Simulation summary

Crystal, Symmetry, Case, Method, Remark, Result
SrNi2P2 (100), "I4/mmm, No. 139", thickness t = 15.6 Å, hybrid DFT (HSE06), doubtful: it includes the strain energy of another functional's geometry, surface energy 1.0 J/m²
Pt3Al, "P4/mbm, No. 127", "lutetium substituting for platinum (site 2 of 3), 1 of 24 replaced", hybrid DFT (HSE06), -, density of states within about 0.4 eV of the Fermi level 0.343 states/eV per atom
YAgTe2, "P-421m, No. 113", -, DFT (PBEsol), -, elastic constant C44 29.14 GPa; Poisson's ratio (Hill average) 0.283; longitudinal speed of sound in a polycrystal 3.392 km/s; transverse speed of sound in a polycrystal 1.867 km/s; elastic Debye temperature 204.1 K
SrZnAsF (100), "P4/nmm, No. 129", thickness t = 8.1 Å, hybrid DFT (HSE06), -, calculated band gap 1.6 eV
BiIn2SbTe6, Cm, "neutral Te-on-In antisite (site 2 of 2), 30-atom cell, from the pure elements", optB88-vdW, doubtful: it includes the strain energy of another functional's geometry, formation energy 1.1 eV
Hf3Zr5N8, R-3m, -, HSEsol, -, density of states within about 0.4 eV of the Fermi level 0.262 states/eV per atom
Y4CuZn2Ga, R-3m, "(11-20) surface, 7.4 Å film", HSE03, doubtful: it includes the strain energy of another functional's geometry, surface energy 1.1 J/m²
YSc2InC, "P4/mmm, No. 123", -, DFT (PBEsol), -, bulk modulus 97 GPa
Si5C7, "Pmm2, No. 25", "phosphorus substituting for silicon (site 4 of 5), 1 of 20 replaced", GFN1-xTB (tight binding), -, density of states within about 0.4 eV of the Fermi level 0.115 states/eV per atom
ordered In0.5Al0.5S, "C2/m, No. 12", -, hybrid DFT (HSE06), -, density of states within about 0.2 eV of the Fermi level 0.021 states/eV per atom
GaAl2N3, C2/m, -, DFT (r2SCAN), -, volume 9 Å³ per atom
CrRh2, P63/mmc, "(10-10) surface, 6.9 Å film", DFT (r2SCAN), doubtful, surface energy 2.2 J/m²